DFT results

crystal	space group	system	functional	remark	result
orthorhombic U3Co2Ge7	Cmmm	-	r2SCAN meta-GGA	-	enthalpy of formation -0.40 eV per atom
monoclinic Zr4BN2	C2/m	(31-1) surface plane	r2SCAN meta-GGA	on (31−1), O next to Zr, H to B and Zr	H2O dissociation barrier relative to the adsorbed molecule at the r2SCAN level 0.28 eV; energy of the H2O dissociation transition state with the r2SCAN functional -0.579 eV; adsorption energy ΔE_ads of H2O dissociated into neighboring fragments, calculated with r2SCAN -2.64 eV
triclinic Li3NiMn3O8	P-1	-	r2SCAN+U	the magnetic order is undecided	max. atomic moment 3.35 Bohr magnetons; magnetic polarization J 0.66 T; energy advantage of parallel spin alignment over the best alternative arrangement -15 meV per magnetic atom
triclinic RuTe7Se32	P1	(100) surface plane	r2SCAN+rVV10	-	γ_surf 0.13 J m⁻²
orthorhombic Sb2TeS2	Pnma	-	HSE06 hybrid DFT	-	theoretical bandgap 1.76 eV
NaAg15Cd8Si8S32	P1	(01-1) surface	r2SCAN meta-GGA	-	γ_surf 0.27 J m⁻²
CoAl4	Cmmm	-	r2SCAN meta-GGA	-	spin polarization of the current (negative for minority spin) 0.00 %; smallest principal plasma frequency 3.62 eV; maximum directional plasma frequency ωp,max 5.84 eV; ρλ product 18.5 10⁻¹⁶ Ω m²; resistivity–mean free path product along the most favorable axis 13.2 10⁻¹⁶ Ω m²; resistivity–mean free path product along the least favorable axis 26.3 10⁻¹⁶ Ω m²
orthorhombic Sc2SeS2	Immm	-	r2SCAN+rVV10	-	magnetization M 0.00 μB per atom
tetragonal TiRe3	P4/mmm	-	r2SCAN meta-GGA	-	modulus of rigidity 158 GPa; Young's modulus (Y) 405 GPa
monoclinic Sc6Se2S3	C2/m	-	r2SCAN meta-GGA	-	magnetization M 0.00 μB per atom
La2MgCu2	P4/mbm	-	r2SCAN meta-GGA	-	magnetization M 0.00 μB per atom
Cu2SnSeS2	Cmc21	(100) surface	HSE06, as a correction to r2SCAN+rVV10	about 0.3 eV more on a face of like energy	HSE06-calculated ionization energy (IE) 5.39 eV; hybrid-functional (HSE06) electron affinity at the most stable facet 4.52 eV